DFT results

According to revTPSS, BiFe2AlO6 (R3, rhombohedral) has an electron effective mass m* of 1.61 mₑ. At the PBE level, PbSi3C4 (P3m1) (+1.5% uniaxial strain along [11-20], other dimensions held) (remark: without LO-TO splitting) shows a highest optical phonon frequency at Γ of 868 1/cm.